{"formula": "Zr2RuPt3Si4", "sg": "P-4m2", "case": "at 15 GPa", "xc": "DFT-PBEsol", "volume [Å^3/atom]": 14.8}
{"formula": "Au-Zn-Ga compound Au₆ZnGa", "sg": "Cmmm, no. 65", "case": "sheared by +1.5% between the [010] and [100] axes", "xc": "DFT-PBEsol", "electronic density of states near the Fermi level (within about 0.2 eV) [states/eV per atom]": 0.289, "elastic strain energy [meV atom⁻¹]": 0.552, "shear stress [GPa]": 0.678}